Calculated properties

## amorphous phase of InGaZnO4 (270 K/ps quench), Zn atom (neighbours O at 1.86, 2.02, 2.11 and 2.18 Å; H at 1.68 Å; nearest metal Zn at 2.71 Å; 1.68 Å from the defect) at interstitial H (charge 0; as H on metal; nearest metals Zn at 1.7 Å, Zn at 1.7 Å, Zn at 2.6 Å, Zn at 2.7 Å and Zn at 3.0 Å)
r2SCAN results
remark: a learned potential made the glass; this form is never the stable one in HSE06
site-projected s spin magnetisation (PAW sphere): -0.001 electrons
p-projected spin density integrated over the atomic PAW sphere: -0.005 electrons
d-orbital spin population in the atom's PAW sphere: 0.079 electrons

## Ga2O3 in the amorphous state, Ga atom (neighbours O at 1.88, 1.89, 1.95, 1.98 and 2.04 Å; nearest metal Ga at 2.84 Å; 3.56 Å from the defect) at an O vacancy (charge +1; the missing O was bonded to 3 Ga; nearest metals Ga at 1.8 Å, Ga at 1.8 Å, Ga at 1.9 Å, Ga at 3.4 Å and Ga at 3.5 Å)
r2SCAN results
remark: a learned potential made the glass; this form is never the stable one in HSE06
site-projected s spin magnetisation (PAW sphere): 0.002 electrons
p-projected spin density integrated over the atomic PAW sphere: 0.002 electrons
d-orbital spin population in the atom's PAW sphere: 0.001 electrons